First-principles data

compound	symmetry	case	method	remark	result
zincblende magnesium telluride	-	biaxial ε_∥ = -2%, (111) plane	DFT-LDA	-	strain energy 5.522 meV atom⁻¹; mean in-plane stress σ_∥ (positive = tensile) -1.366 GPa
MgCdGe₂As₄	I4̄, #82	+1% axial strain in the [100] direction	GGA-PBEsol	-	strain energy 0.400 meV atom⁻¹; σ_uniaxial (tensile > 0) 0.524 GPa
Zr3SSe5	P3m1	+2% biaxial strain in the (0001) plane, other dimensions held	GFN1-xTB (tight binding)	doubtful: it relaxed to a cell whose proportions differ from the given one's by over 8%	strain energy 6.799 meV atom⁻¹; mean in-plane stress σ_∥ (positive = tensile) 2.180 GPa
In₂AlP₂As	P3m1, #156	biaxial ε_∥ = -0.5%, (0001) plane	GFN1-xTB (tight binding)	-	strain energy 0.461 meV atom⁻¹; mean in-plane stress σ_∥ (positive = tensile) -0.611 GPa
chalcopyrite silver gallium sulfide	-	biaxial ε_∥ = -3%, (110) plane	GGA-PBEsol	-	strain energy 13.43 meV atom⁻¹; mean in-plane stress σ_∥ (positive = tensile) -3.395 GPa
Cd₅Hg₂S₆Se	Imm2, #44	+2% axial strain in the [100] direction	Stillinger-Weber (force field)	-	strain energy 2.781 meV atom⁻¹; σ_uniaxial (tensile > 0) 1.750 GPa
In₂Al₃PAs₄	I4̄m2, #119	+3.6% [001]/[100] shear strain	PET-MAD-S 1.6 (machine-learned potential)	-	strain energy 4.560 meV atom⁻¹; shearing stress 1.662 GPa
Cs2SnHgBr6	R-3	+3.6% biaxial strain in the (0001) plane	r²SCAN	-	strain energy 9.417 meV atom⁻¹; mean in-plane stress σ_∥ (positive = tensile) 1.118 GPa
Cu₂HgBrCl₂I	P1, #1	biaxial ε_∥ = +1.6%, (001) plane	GGA-PBEsol	-	strain energy 0.924 meV atom⁻¹; mean in-plane stress σ_∥ (positive = tensile) 0.343 GPa
rhombohedral perovskite BiAlO₃	-	+2.25% [11̄00]/[112̄0] shear strain	PET-MAD-S 1.6 (machine-learned potential)	-	strain energy 1.731 meV atom⁻¹; shearing stress 2.255 GPa
V4CrFe	P4/mmm	+2% biaxial strain in the (001) plane	PET-OMAD-S (machine-learned potential)	-	strain energy 11.29 meV atom⁻¹; mean in-plane stress σ_∥ (positive = tensile) 7.374 GPa
In₅NP₂As₂	R3m, #160	(0001)-plane biaxial strain: -2.4%, cell clamped out of plane	HSE	-	strain energy 15.17 meV atom⁻¹; mean in-plane stress σ_∥ (positive = tensile) -4.310 GPa
ordered Cs₀.₂₅K₀.₇₅H	I4/mmm, #139	biaxial ε_∥ = +0.8%, (001) plane	r²SCAN	-	strain energy 0.315 meV atom⁻¹; mean in-plane stress σ_∥ (positive = tensile) 0.241 GPa
silicon	Ia3̄, #206	biaxial ε_∥ = +1%, (111) plane	PET-MAD-S 1.6 (machine-learned potential)	-	strain energy 2.290 meV atom⁻¹; mean in-plane stress σ_∥ (positive = tensile) 1.918 GPa
BiTeF	P6₃mc, #186	biaxial ε_∥ = -2%, (0001) plane	AM05	-	strain energy 5.622 meV atom⁻¹; mean in-plane stress σ_∥ (positive = tensile) -1.639 GPa
wurtzite boron phosphide	-	under uniaxial strain of +1.6% in the [0001] direction, other dimensions fixed	GFN1-xTB (tight binding)	-	strain energy 3.867 meV atom⁻¹; σ_uniaxial (tensile > 0) 6.340 GPa
InGa5Sb6	P3m1	-2% biaxial strain in the (10-10) plane	r²SCAN+D3(BJ)	-	strain energy 8.713 meV atom⁻¹; mean in-plane stress σ_∥ (positive = tensile) -2.374 GPa
InGa₂TeSe₂	P3m1, #156	biaxial ε_∥ = +3.6%, (0001) plane	MACE-MPA-0+D3(BJ) (machine-learned potential)	-	strain energy 18.26 meV atom⁻¹; mean in-plane stress σ_∥ (positive = tensile) 2.761 GPa
In₂Al₄P₃As₃	P3m1, #156	biaxial ε_∥ = +1%, (0001) plane	PET-OMAD-S (machine-learned potential)	-	strain energy 2.101 meV atom⁻¹; mean in-plane stress σ_∥ (positive = tensile) 1.414 GPa
Ti₃Mo₂Si₂C₇	R3m, #160	biaxial ε_∥ = -0.75%, (0001) plane	SevenNet-0 (machine-learned potential)	-	strain energy 0.850 meV atom⁻¹; mean in-plane stress σ_∥ (positive = tensile) -1.499 GPa
cubic cadmium sulfide	F4̄3m, #216	+3% [110]/[001] shear strain	SCAN+rVV10	-	strain energy 2.091 meV atom⁻¹; shearing stress 0.820 GPa
ordered AlP₀.₇₅Sb₀.₂₅	Amm2, #38	-1.2% axial strain in the [100] direction	r²SCAN	-	strain energy 1.266 meV atom⁻¹; σ_uniaxial (tensile > 0) -1.500 GPa
MgSc₂GeO₆	P3̄m1, #164	biaxial ε_∥ = -1.6%, (0001) plane	r²SCAN	-	strain energy 4.202 meV atom⁻¹; mean in-plane stress σ_∥ (positive = tensile) -3.629 GPa
B₂AsSb	R3m, #160	biaxial ε_∥ = +0.8%, (0001) plane	PET-MAD-S 1.6 (machine-learned potential)	-	strain energy 1.735 meV atom⁻¹; mean in-plane stress σ_∥ (positive = tensile) 2.240 GPa